Crystal & Space group & Theory & Optical birefringence from the HSE06 hybrid functional & Index of refraction calculated with HSE06 & experiment \\
\hline
B8 La7 Li3 O24 & P1 & HSE06, on the structure from r2SCAN, of the electrons alone, at long wavelengths & 0.076 & 1.807 & - \\
LiInSe2 & R-3m & HSE06, on the structure from r2SCAN+rVV10, of the electrons alone, at long wavelengths & 0.241 & 2.700 & LiInSe2 (Pna21): refractive index 2.2913 (single crystal, at 2000 nm, middle principal value, as-grown crystal, n_Y) \\
Cl2 Hf1 O5 & C222 & HSE06, on the structure from r2SCAN, of the electrons alone, at long wavelengths & 0.309 & 1.685 & - \\
Hg2 Nb2 O6 Se1 & I4̄2d & HSE06, on the structure from r2SCAN, of the electrons alone, at long wavelengths & 0.029 & 2.443 & - \\
C7 K1 N7 Pt3 & C2 & HSE06, on the structure from r2SCAN, of the electrons alone, at long wavelengths & 0.456 & 1.742 & - \\
dolomite CaMg(CO3)2 & R-3 & HSE06, on the structure from r2SCAN, of the electrons alone, at long wavelengths & 0.167 & 1.610 & size of the birefringence 0.18 (dolomite, single crystal), refractive index 1.626 (dolomite, single crystal, at 589 nm, mean of the principal indices) \\
M'-YTaO4 & P2/c & HSE06, on the structure from r2SCAN, of the electrons alone, at long wavelengths & 0.084 & 2.020 & - \\
Al1 F4 Hg1 & P1̄ & HSE06, on the structure from r2SCAN, of the electrons alone, at long wavelengths & 0.246 & 1.571 & - \\